With r²SCAN+rVV10, we obtain for Np2SnCl8 [C2/m, No. 12] a 3p-projected electron count per Cl site in the occupied bands of 5.4 and an occupied Cl 3p band centre relative to the VBM of -3.77 eV.
With hybrid DFT (HSE06), we obtain for Ni2RuSe4 [P-1, No. 2] a calculated band-gap energy of 0.00 eV.